{"compound": "W2S5", "space_group": "Amm2", "method": "r2SCAN+rVV10", "mass per unit volume [g/cm3]": 6.20, "E_hull (compound itself excluded from the hull) [meV per atom]": 157, "atomization energy per atom [eV per atom]": 5.23, "density of states at the Fermi level [per eV per atom]": 0.06}
{"compound": "Li5AlTc8N16", "space_group": "C2/m, no. 12", "method": "r2SCANh", "mass per unit volume [g/cm3]": 6.34, "E_hull (compound itself excluded from the hull) [meV per atom]": 47}
{"compound": "CrVO4-type ferric orthophosphate", "method": "r2SCAN+U", "mass per unit volume [g/cm3]": 3.85, "E_hull (compound itself excluded from the hull) [meV per atom]": -21, "experiment": "density = 3.86 g/cm³ (ε, orthorhombic, CrVO4 type, 298 K, average of several determinations, X-ray crystal structure)"}
{"compound": "Cs3Fe3Ru4O16", "space_group": "P-43m, no. 215", "method": "r2SCAN+U", "mass per unit volume [g/cm3]": 3.94, "E_hull (compound itself excluded from the hull) [meV per atom]": 20}
{"compound": "CuGa2Si2", "space_group": "P2/c", "method": "r²SCAN", "mass per unit volume [g/cm3]": 4.89, "E_hull (compound itself excluded from the hull) [meV per atom]": 46, "atomization energy per atom [eV per atom]": 3.80, "density of states at the Fermi level [per eV per atom]": 0.20}
{"compound": "Mn5AgGe4", "space_group": "Amm2, no. 38", "method": "r²SCAN", "mass per unit volume [g/cm3]": 6.74, "E_hull (compound itself excluded from the hull) [meV per atom]": 61, "atomization energy per atom [eV per atom]": 3.55, "density of states at the Fermi level [per eV per atom]": 0.46}
{"compound": "Fe10AlB3", "space_group": "Fm-3m, no. 225", "method": "r²SCAN", "mass per unit volume [g/cm3]": 6.82, "E_hull (compound itself excluded from the hull) [meV per atom]": 90, "atomization energy per atom [eV per atom]": 5.04, "density of states at the Fermi level [per eV per atom]": 0.44}
{"compound": "Ca3Cr2O7", "space_group": "Cmc21, no. 36", "method": "r2SCAN+U", "mass per unit volume [g/cm3]": 4.13, "E_hull (compound itself excluded from the hull) [meV per atom]": 34}
{"compound": "SrGa2Si2", "space_group": "Pnma, no. 62", "system": "non-spin-polarized", "method": "r²SCAN", "mass per unit volume [g/cm3]": 4.31, "atomization energy per atom [eV per atom]": 3.68, "density of states at the Fermi level [per eV per atom]": 0.135}
{"compound": "Ni3Pd11Sb2", "space_group": "C2/m, no. 12", "method": "r²SCAN", "mass per unit volume [g/cm3]": 11.20, "E_hull (compound itself excluded from the hull) [meV per atom]": 38, "atomization energy per atom [eV per atom]": 4.21, "density of states at the Fermi level [per eV per atom]": 0.58}
{"compound": "Sn4Sb3", "space_group": "R-3m, no. 166", "method": "r2SCAN+rVV10", "mass per unit volume [g/cm3]": 6.87, "atomization energy per atom [eV per atom]": 3.19, "density of states at the Fermi level [per eV per atom]": 0.305}
{"compound": "FeThN2", "space_group": "P4/mmm, no. 123", "method": "r²SCAN", "mass per unit volume [g/cm3]": 10.17, "E_hull (compound itself excluded from the hull) [meV per atom]": 1, "atomization energy per atom [eV per atom]": 6.20, "density of states at the Fermi level [per eV per atom]": 0.39}
{"compound": "Cr3Ni3C", "space_group": "Fd-3m, no. 227", "method": "r²SCAN", "mass per unit volume [g/cm3]": 7.48, "E_hull (compound itself excluded from the hull) [meV per atom]": 62, "atomization energy per atom [eV per atom]": 4.52, "density of states at the Fermi level [per eV per atom]": 0.90}
{"compound": "Zn2N", "space_group": "P-3, no. 147", "method": "r²SCAN", "mass per unit volume [g/cm3]": 6.43, "E_hull (compound itself excluded from the hull) [meV per atom]": 82, "atomization energy per atom [eV per atom]": 2.52, "density of states at the Fermi level [per eV per atom]": 0.08}
{"compound": "BiCu3O4", "space_group": "P1, no. 1", "method": "r2SCAN+rVV10", "mass per unit volume [g/cm3]": 7.21, "E_hull (compound itself excluded from the hull) [meV per atom]": 93, "atomization energy per atom [eV per atom]": 4.13, "density of states at the Fermi level [per eV per atom]": 0.19}
{"compound": "Sr4O3", "space_group": "P4/nmm", "method": "r²SCAN", "mass per unit volume [g/cm3]": 4.05, "E_hull (compound itself excluded from the hull) [meV per atom]": 28, "atomization energy per atom [eV per atom]": 4.77, "density of states at the Fermi level [per eV per atom]": 0.19}